Computed values

CdZnSeTe in Pmm2, orthorhombic by BLYP+D3 (remark: without LO-TO splitting) => highest optical phonon frequency at Γ 191 cm⁻¹
Zr₄In₂BO in P3̄m1, trigonal, at 4 GPa by DFT-PBEsol => lattice parameter a 3.355 Å, c 14.43 Å, ρ 7.335 g/cm3, average distance from each atom to its closest neighbor 2.478 Å, d_min(In–first shell) 3.047 Å, largest In–ligand distance in the first coordination shell 3.355 Å